With r2SCAN+SOC, we obtain for Ga$_{Al}$ (next to 3 Al, 3 Co, 3 Cu and 2 Ir) in Al$_5$Cu$_2$Co$_2$Ir (space group C2/m, #12) (1 of 15 replaced) a substitution energy of 0.49 eV.

Calculations on Br substituting for As in rock-salt InAs (1 in 16) with r2SCAN+SOC (remark: doubtful: it includes the strain energy of another functional's geometry) yield a substitution energy of -1.74 eV.

Calculations on Hf$_{Ti}$ in AuTi$_3$C (space group Pm$\bar{3}$m, #221) (1 of 21 replaced) with r2SCAN+SOC (remark: doubtful: it includes the strain energy of another functional's geometry) yield a substitution energy of 0.20 eV.

Calculations on Zn$_{Ga}$ (4-fold site) in AlGa$_3$Ir$_4$Ca$_2$ (space group P$\bar{4}$m2, #115) (1 of 12 replaced) with MACE-MPA-0 (machine-learned potential) yield a substitution energy of 0.69 eV.

Calculations on Ge$_{Sb}$ in Rh$_5$Sr$_2$Sb$_4$ (space group Fmmm, #69) (1 of 12 replaced) with HSE06 hybrid DFT (remark: doubtful: it includes the strain energy of another functional's geometry) yield a substitution energy of -0.60 eV.

Calculations on Cl substituting for O (site 1 of 3) in Ca2Co3O8 (space group C2/m) (1 in 16) with r2SCAN+rVV10 (remark: doubtful: it includes the strain energy of another functional's geometry) yield a substitution energy of 1.60 eV.

With DFT-LDA, we obtain for Pt substituting for Ga in Ti2GaC MAX phase (space group P63/mmc) (1 in 8) (remark: doubtful: it includes the strain energy of another functional's geometry) a substitution energy of 0.28 eV.

Calculations on Ge$_{C}$ (next to 2 Mo, 1 Ti and 3 Zr) in MoTiZr$_2$C$_4$ (space group P$\bar{1}$, #2) (1 of 16 replaced) with vdW-DF3-opt2 (remark: doubtful: it includes the strain energy of another functional's geometry) yield a substitution energy of 2.40 eV.

Calculations on S$_{O}$ in AuBaO$_2$ (space group P6$_3$/mmc, #194) (1 of 16 replaced) with r2SCAN+D3(BJ) yield a substitution energy of 1.33 eV.

Calculations on Sb$_{P}$ in AuCaP (space group P6$_3$/mmc, #194) (1 of 8 replaced) with rVV10 (remark: doubtful: it includes the strain energy of another functional's geometry) yield a substitution energy of 0.63 eV.

Calculations on Au$_{Ag}$ in Al$_3$Ag$_2$Sr (space group P6/mmm, #191) (1 of 12 replaced) with DFT (PBEsol) yield a substitution energy of -0.78 eV.

With HSE06 hybrid DFT, we obtain for In substituting for Tl in Tl2PdHgCl6 (space group C2/m) (1 in 6) (remark: doubtful: it includes the strain energy of another functional's geometry) a substitution energy of 0.51 eV.

With HSE06 hybrid DFT, we obtain for I$_{Te}$ in GaSiTe$_4$ (space group I$\bar{4}$, #82) (1 of 20 replaced) (remark: doubtful: it includes the strain energy of another functional's geometry) a substitution energy of -0.72 eV.

Calculations on Ga substituting for V in InVO4 (space group Cmcm) (1 in 6) with HSE06 hybrid DFT yield a substitution energy of 6.84 eV.

Calculations on Hg$_{Al}$ in Al$_2$Zn$_2$La (space group I4/mmm, #139) (1 of 10 replaced) with AM05 (remark: doubtful: it includes the strain energy of another functional's geometry) yield a substitution energy of 0.00 eV.

With r2SCAN+D3(BJ)-ATM, we obtain for Bi substituting for Zr in ZrV2O7 (space group Pa-3) (1 in 4) a substitution energy of 8.86 eV.